Crystal & Space group & Case & Functional & Remark & Result \\
\hline
cubic zirconium(IV) oxide & - & electrons & HSE06+SOC & - & highest power factor over relaxation time (300 K) 8.4 ×10¹⁰ W/(m K² s); highest power factor over relaxation time (600 K) 24 ×10¹⁰ W/(m K² s); highest power factor over relaxation time (900 K) 54 ×10¹⁰ W/(m K² s) \\
ordered Mg0.5Cd0.5Te & P-4m2 & - & r2SCAN & signs depend on the cell's orientation & second-harmonic coefficient (d31) -28.1 pm/V \\
BaAs & P-62m & - & r2SCAN+rVV10 & - & formation energy -1.30 eV per atom \\
TiSn2O4 & P42/mbc & at 300 K & r2SCAN & - & frequency below which heat is carried (50%) 41 cm-1; frequency below which heat is carried (90%) 258 cm-1 \\